Simulation summary

amorphous Ta3N5, reaction Ta-N + CH3OH → Ta-OCH3 + H-N of one molecule with one Ta-N bond, at one 2.09 Å bond picked as typical, with the attacked Ta bonded to 5 N, and the leaving N to 4 Ta at angles of 97°, 99° and 148° to the bond, in the product by r2SCAN+rVV10 (remark: a learned potential made the glass; other bonds change too; the molecule splits at another bond first; the attacked bond doesn't fully break) => net Bader charge of the tantalum atom under attack 2.58 e, Bader charge of the leaving nitrogen -1.63 e, net atomic charge of the molecule's O from Bader analysis -1.20 e, partial charge (Bader) on the transferred H 0.51 e
amorphous Ta2O5, reaction Ta-O + CH3OH → Ta-OCH3 + H-O of one molecule with one Ta-O bond, at one 1.97 Å bond picked for a low transition state and for a low product, with the attacked Ta bonded to 6 O, and the leaving O to 2 Ta at an angle of 171° to the bond, in the product by r2SCAN+rVV10 (remark: a learned potential made the glass; other bonds change too; the attacked bond doesn't fully break) => net Bader charge of the tantalum atom under attack 2.97 e, Bader charge of the leaving oxygen -1.27 e, net atomic charge of the molecule's O from Bader analysis -1.21 e, partial charge (Bader) on the transferred H 0.64 e